According to r2SCAN, a neutral Cu interstitial in Ca2CuZn4Ge3 in P-4m2 (30-atom cell) has a largest displacement of a host atom of 0.620 Å.
At the PBEsol level, RbMgBi in P4/nmm shows a lowest zone-centre optic mode frequency (negative when imaginary) of 50.24 cm-1.
At the PBEsol level, neutral V_Nb (site 4 of 4) in TiNb4TaC6 in P1 (relative to the pure elements, supercell of 36 atoms) (remark: doubtful: it relaxed to a cell whose proportions differ from the given one's by over 8%) shows a formation energy of 5.37 eV.
At the PBEsol level, AlGa2PAs2 in C2/m shows a mean density of states in a window of roughly ±0.4 eV centred on E_F of 0.448 states/eV per atom, a G_H of 27.94 GPa, an E_VRH of 75.76 GPa, an Al3PAs2–Ga3PAs2 mixing energy (Immm endmembers as reference) of 10.76 meV per atom, a ν_H of 0.356 and an aggregate compressional wave velocity V_P of 4.808 km s⁻¹.
At the PBEsol+DMFT level, the Ni6Zn8Ga (0001) surface in R-3 (9.7 Å thick) shows a largest long-lived d-shell local moment in the paramagnetic state of 0.053 Bohr magnetons, a max. d-shell μ_inst of 0.901 Bohr magnetons and a quasiparticle mass renormalization of 1.168.
According to HSE06+D3(BJ), P_Se (3-fold site) in Sb3Se4 in R-3m (1 out of 16) (remark: doubtful) has a substitution energy E_sub of 0.28 eV.
At the r²SCAN+rVV10 level, an atomically thin sheet of CoO8Cl2 in R-3 (layer number N = 1) (remark: doubtful) shows an average electron effective mass of 8.89 mₑ.
At the PBEsol level, a neutral F vacancy in Cs2CdNiF6 in Fm-3m (30-atom cell, from the pure elements) (remark: not the ground state) shows a formation energy of 4.34 eV.